DFT results

[r2SCAN with half a core hole] In-Zn-O in the amorphous phase (In:Zn at. ratio 1:3), O atom (neighbours Zn at 1.87 Å (which has 4 O), Zn at 1.88 Å (4 O), Zn at 1.93 Å (4 O); 2.94 Å from the defect) at an O vacancy (charge 0; the missing O was bonded to 2 In and 1 Zn; nearest metals In at 2.0 Å, In at 2.1 Å, Zn at 2.6 Å, Zn at 2.8 Å and Zn at 3.4 Å) (remark: such values missed their lab check; a learned potential made the glass; it may ionize in a larger cell): shift of the onset of the O K-edge absorption (relative to the same atom without the defect) = -0.13 eV, shift of the centroid of the O K-edge absorption (relative to the same atom without the defect) = -0.07 eV
[r2SCAN with half a core hole] In-Ga-O in the amorphous phase (In:Ga at. ratio 1:1), O atom (neighbours In at 2.04 Å (which has 5 O), In at 2.07 Å (5 O), In at 2.10 Å (5 O); 2.58 Å from the defect) at an O vacancy (charge +2; the missing O was bonded to 3 In and 1 Ga; nearest metals In at 2.4 Å, In at 2.5 Å, Ga at 2.7 Å, In at 2.7 Å and Ga at 3.2 Å) (remark: such values missed their lab check; a learned potential made the glass; the structure isn't a minimum in HSE06): shift of the onset of the O K-edge absorption (relative to the same atom without the defect) = -0.47 eV, shift of the centroid of the O K-edge absorption (relative to the same atom without the defect) = -0.24 eV
[r2SCAN with half a core hole] a-InGaZnO (In:Ga:Zn = 2:1:2), O atom (neighbours Ga at 1.85 Å (which has 4 O), Zn at 2.04 Å (4 O), In at 2.07 Å (5 O); 1.38 Å from the defect) at an O vacancy (charge +2; the missing O was bonded to 2 In and 1 Ga; nearest metals Ga at 2.0 Å, In at 2.4 Å, In at 2.4 Å, Zn at 3.1 Å and Ga at 3.3 Å) (remark: such values missed their lab check; a learned potential made the glass): shift of the onset of the O K-edge absorption (relative to the same atom without the defect) = -0.15 eV, shift of the centroid of the O K-edge absorption (relative to the same atom without the defect) = 0.56 eV
[LAK with a full core hole on r2SCAN geometries] Ga-Zn-O in the amorphous phase (Ga:Zn at. ratio 1:1), O atom (neighbours Ga at 1.83 Å (which has 4 O), Zn at 1.91 Å (4 O), Zn at 1.94 Å (3 O); 3.03 Å from the defect) at an O vacancy (charge 0; the missing O was bonded to 1 Ga and 2 Zn; nearest metals Ga at 1.5 Å, Zn at 1.6 Å, Zn at 1.8 Å, Zn at 2.9 Å and Zn at 3.8 Å) (remark: such values missed their lab check; a learned potential made the glass): shift of the onset of the O K-edge absorption (relative to the same atom without the defect) = -0.22 eV, shift of the centroid of the O K-edge absorption (relative to the same atom without the defect) = -0.07 eV
[LAK with a full core hole on r2SCAN geometries] a-InGaZnO (In:Ga:Zn = 3:2:1), O atom (neighbours Ga at 1.87 Å (which has 4 O), Zn at 1.95 Å (4 O), In at 2.07 Å (4 O); 3.2 Å from the defect) at an O vacancy (charge +2; the missing O was bonded to 1 In and 2 Ga; nearest metals In at 1.9 Å, Ga at 2.2 Å, Ga at 2.7 Å, Ga at 3.4 Å and Ga at 3.5 Å) (remark: such values missed their lab check; a learned potential made the glass; includes a lasting rearrangement of the glass): shift of the onset of the O K-edge absorption (relative to the same atom without the defect) = 0.83 eV, shift of the centroid of the O K-edge absorption (relative to the same atom without the defect) = -0.40 eV
[r2SCAN with a full core hole] Ga-Zn-O in the amorphous phase (Ga:Zn at. ratio 1:5), O atom (of a hydroxyl; neighbours Zn at 2.01 Å (which has 4 O), Zn at 2.05 Å (4 O), Zn at 2.16 Å (4 O); H at 1.002 Å; 1.0 Å from the defect) at interstitial H (charge +1; as a hydroxyl; nearest metals Zn at 2.3 Å, Zn at 2.3 Å, Zn at 2.4 Å, Zn at 2.6 Å and Zn at 2.9 Å) (remark: such values missed their lab check; a learned potential made the glass): shift of the onset of the O K-edge absorption (relative to the same atom without the defect) = 1.61 eV, shift of the centroid of the O K-edge absorption (relative to the same atom without the defect) = 1.05 eV
[r2SCAN with half a core hole] low-density amorphous InGaZnO4 (5.53 g/cm³), O atom (neighbours Ga at 1.82 Å (which has 4 O), Ga at 1.84 Å (4 O), Zn at 1.97 Å (3 O); 2.66 Å from the defect) at an O vacancy (charge 0; the missing O was bonded to 2 Ga and 2 Zn; nearest metals Ga at 1.2 Å, Zn at 1.8 Å, Zn at 1.9 Å, Ga at 2.6 Å and Ga at 2.9 Å) (remark: such values missed their lab check; a learned potential made the glass): shift of the onset of the O K-edge absorption (relative to the same atom without the defect) = -0.17 eV, shift of the centroid of the O K-edge absorption (relative to the same atom without the defect) = -0.12 eV
[LAK with a full core hole on r2SCAN geometries] In-Zn-O in the amorphous phase (In:Zn at. ratio 2:1), O atom (of a hydroxyl; neighbours Zn at 2.13 Å (which has 5 O), In at 2.17 Å (6 O), In at 2.27 Å (6 O); H at 0.978 Å; 0.98 Å from the defect) at interstitial H (charge +1; as a hydroxyl; nearest metals Zn at 2.4 Å, In at 2.5 Å, Zn at 2.5 Å, In at 2.9 Å and Zn at 3.1 Å) (remark: such values missed their lab check; a learned potential made the glass): shift of the onset of the O K-edge absorption (relative to the same atom without the defect) = 2.09 eV, shift of the centroid of the O K-edge absorption (relative to the same atom without the defect) = 0.87 eV
[LAK with a full core hole on r2SCAN geometries] a-InGaZnO (In:Ga:Zn = 1:3:6), O atom (neighbours Ga at 1.88 Å (which has 4 O), Zn at 2.06 Å (4 O), Zn at 2.09 Å (4 O), In at 2.17 Å (5 O); 2.38 Å from the defect) at an O vacancy (charge +2; the missing O was bonded to 1 Ga and 3 Zn; nearest metals Zn at 2.2 Å, Ga at 2.3 Å, Zn at 2.5 Å, Zn at 2.6 Å and Ga at 3.1 Å) (remark: such values missed their lab check; a learned potential made the glass; includes a lasting rearrangement of the glass): shift of the onset of the O K-edge absorption (relative to the same atom without the defect) = 0.16 eV, shift of the centroid of the O K-edge absorption (relative to the same atom without the defect) = -0.33 eV
[r2SCAN with a full core hole] a-InGaZnO (In:Ga:Zn = 1:1:4), O atom (neighbours Zn at 1.99 Å (which has 4 O), Zn at 2.07 Å (3 O), In at 2.11 Å (5 O), In at 2.22 Å (6 O); 3.22 Å from the defect) at an O vacancy (charge 0; the missing O was bonded to 4 Zn; nearest metals Zn at 1.6 Å, Zn at 1.7 Å, Zn at 1.8 Å, Zn at 1.8 Å and Ga at 3.5 Å) (remark: such values missed their lab check; a learned potential made the glass): shift of the onset of the O K-edge absorption (relative to the same atom without the defect) = -0.11 eV, shift of the centroid of the O K-edge absorption (relative to the same atom without the defect) = 0.15 eV
[r2SCAN with a full core hole] a-InGaZnO (In:Ga:Zn = 2:3:1), O atom (neighbours Ga at 1.80 Å (which has 4 O), In at 2.09 Å (5 O), In at 2.15 Å (5 O); 3.24 Å from the defect) at an O vacancy (charge +2; the missing O was bonded to 2 Ga and 1 Zn; nearest metals Ga at 1.7 Å, Ga at 2.3 Å, Zn at 2.5 Å, Ga at 3.4 Å and Zn at 3.7 Å) (remark: such values missed their lab check; a learned potential made the glass; includes a lasting rearrangement of the glass): shift of the onset of the O K-edge absorption (relative to the same atom without the defect) = -1.03 eV, shift of the centroid of the O K-edge absorption (relative to the same atom without the defect) = -0.05 eV
[LAK with a full core hole on r2SCAN geometries] In-Ga-O in the amorphous phase (In:Ga at. ratio 2:1), O atom (of a hydroxyl; neighbours In at 2.03 Å (which has 4 O), In at 2.17 Å (6 O); H at 0.969 Å; 0.97 Å from the defect) at interstitial H (charge +1; as a hydroxyl; nearest metals In at 2.4 Å, In at 2.4 Å, In at 3.0 Å, Ga at 3.1 Å and Ga at 3.1 Å) (remark: such values missed their lab check; a learned potential made the glass): shift of the onset of the O K-edge absorption (relative to the same atom without the defect) = 1.51 eV, shift of the centroid of the O K-edge absorption (relative to the same atom without the defect) = 0.85 eV